First-principles data

Task: estimate the r2SCAN+U result for K2GeVF6 (P-1).
Answer: E_f -2.7 eV atom⁻¹

Task: estimate the r2SCAN result for CdBi2O2Se2 (P42/nmc).
Answer: E_f -0.9 eV atom⁻¹

Q: What does r2SCAN give for La4RuIr intermetallic (Cmmm)?
A: The E_f is -0.5 eV atom⁻¹.

Q: What does r2SCAN give for CePa4O10 (I4/mmm)?
A: The E_f is -3.9 eV atom⁻¹.

Q: What does r2SCAN give for the uranium neptunium tantalum nitride U2Np3TaN6 (C2/m)?
A: The E_f is -1.5 eV atom⁻¹.

Task: estimate the r2SCAN result for MoFe4Pt5 intermetallic (P4/mmm).
Answer: E_f -0.3 eV atom⁻¹

Q: What does r2SCAN give for the lutetium thorium sulfide Lu2ThS3 (P-3m1)?
A: The E_f is -2.1 eV atom⁻¹.

Task: estimate the r2SCAN+rVV10 result for MgIn2Bi2 intermetallic (Cm).
Answer: E_f 0.0 eV atom⁻¹

Q: What does r2SCAN+rVV10 give for AgFr5PoO2 (P4/mmm)?
A: The E_f is -1.0 eV atom⁻¹.

Task: estimate the r2SCAN result for the lanthanum copper tin antimonide LaCu2SnSb (P4/nmm).
Answer: E_f -0.6 eV atom⁻¹

Task: estimate the r2SCAN result for the zirconium ruthenium phosphide Zr3Ru4P4 (Immm).
Answer: E_f -1.1 eV atom⁻¹

Q: What does r2SCAN give for MnCo intermetallic (Pmm2)?
A: The E_f is 0.1 eV atom⁻¹.

Task: estimate the r2SCAN result for Y3Zn2 intermetallic (P4/mmm).
Answer: E_f -0.3 eV atom⁻¹

Task: estimate the r2SCAN result for SnNa2TeO6 (P-31c).
Answer: E_f -1.6 eV atom⁻¹

Q: What does r2SCAN+rVV10 give for CaPb2Br6 (R-3m)?
A: The E_f is -1.4 eV atom⁻¹.

Task: estimate the r2SCAN+rVV10 result for the cesium silver titanium chloride CsAgTiCl6 (P312).
Answer: E_f -1.7 eV atom⁻¹